Computed values

Compound  Symmetry  System  Functional  Result
Cs2PtAs2  Cmcm  temperature: 600  PET-OMat, anharmonic (SCPH), on a structure that the potential relaxed and DFT didn't  static ω_min in the supercell (SCPH, ML potential, T = 600 K) 8 1/cm; lowest cell-doubling ω_static (SCPH, 600 K, MLIP) 13 1/cm; static ω(Γ) of the lowest optical branch at T = 600 K (SCPH, MLIP) 16 1/cm; σ^A (600 K, SCPH, MLIP, incl. zero-point motion) 0.46; mean atomic volume at 600 K by SCPH with a machine-learned force field (MLFF) 38.42 Å^3/atom; MLIP-based SCPH lattice vibrational free energy at 600 K -282.3 meV per atom
CsBa3SnBi  R3m  temperature: 600  PET-OMat, anharmonic (SCPH), on a structure that the potential relaxed and DFT didn't  static ω_min in the supercell (SCPH, ML potential, T = 600 K) 15 1/cm; lowest cell-doubling ω_static (SCPH, 600 K, MLIP) 18 1/cm; static ω(Γ) of the lowest optical branch at T = 600 K (SCPH, MLIP) 32 1/cm; lowest static optical phonon frequency at Γ, if that mode is polar (SCPH, ML potential, 600 K) 32 1/cm; σ^A (600 K, SCPH, MLIP, incl. zero-point motion) 0.42; mean atomic volume at 600 K by SCPH with a machine-learned force field (MLFF) 55.65 Å^3/atom
KBa3SnBi  R3m  temperature: 600  PET-OMat, anharmonic (SCPH), on a structure that the potential relaxed and DFT didn't  static ω_min in the supercell (SCPH, ML potential, T = 600 K) 22 1/cm; lowest cell-doubling ω_static (SCPH, 600 K, MLIP) 22 1/cm; static ω(Γ) of the lowest optical branch at T = 600 K (SCPH, MLIP) 35 1/cm; lowest static optical phonon frequency at Γ, if that mode is polar (SCPH, ML potential, 600 K) 35 1/cm; σ^A (600 K, SCPH, MLIP, incl. zero-point motion) 0.39; mean atomic volume at 600 K by SCPH with a machine-learned force field (MLFF) 52.35 Å^3/atom
PtK2  Pnma  temperature: 600  PET-OMAD, anharmonic (SCPH), on a structure that the potential relaxed and DFT didn't  static ω_min in the supercell (SCPH, ML potential, T = 600 K) 15 1/cm; lowest cell-doubling ω_static (SCPH, 600 K, MLIP) 18 1/cm; static ω(Γ) of the lowest optical branch at T = 600 K (SCPH, MLIP) 26 1/cm; σ^A(600 K) from SCPH using an ML potential 0.49; mean atomic volume at 600 K by SCPH with a machine-learned force field (MLFF) 33.06 Å^3/atom; MLIP-based SCPH lattice vibrational free energy at 600 K -268.6 meV per atom
Cd2BaSb2  P-3m1  temperature: 600  PET-MAD, anharmonic (SCPH), on a structure that the potential relaxed and DFT didn't  static ω_min in the supercell (SCPH, ML potential, T = 600 K) 15 1/cm; lowest cell-doubling ω_static (SCPH, 600 K, MLIP) 22 1/cm; static ω(Γ) of the lowest optical branch at T = 600 K (SCPH, MLIP) 42 1/cm; σ^A(600 K) from SCPH using an ML potential 0.39; mean atomic volume at 600 K by SCPH with a machine-learned force field (MLFF) 33.65 Å^3/atom; MLIP-based SCPH lattice vibrational free energy at 600 K -249.5 meV per atom
KAgTe  Pnma  temperature: 600  PET-OMAD, anharmonic (SCPH), on a structure that the potential relaxed and DFT didn't  static ω_min in the supercell (SCPH, ML potential, T = 600 K) 26 1/cm; lowest cell-doubling ω_static (SCPH, 600 K, MLIP) 26 1/cm; static ω(Γ) of the lowest optical branch at T = 600 K (SCPH, MLIP) 29 1/cm; σ^A(600 K) from SCPH using an ML potential 0.50; mean atomic volume at 600 K by SCPH with a machine-learned force field (MLFF) 29.23 Å^3/atom; MLIP-based SCPH lattice vibrational free energy at 600 K -244.7 meV per atom
HgAgTlTeSe  Pnma  temperature: 600  PET-OMat, anharmonic (SCPH), on a structure that the potential relaxed and DFT didn't  static ω_min in the supercell (SCPH, ML potential, T = 600 K) -5 1/cm; lowest cell-doubling ω_static (SCPH, 600 K, MLIP) -2 1/cm; static ω(Γ) of the lowest optical branch at T = 600 K (SCPH, MLIP) 9 1/cm; lowest static optical phonon frequency at Γ, if that mode is polar (SCPH, ML potential, 600 K) 9 1/cm; σ^A (600 K, SCPH, MLIP, incl. zero-point motion) 0.61; mean atomic volume at 600 K by SCPH with a machine-learned force field (MLFF) 32.29 Å^3/atom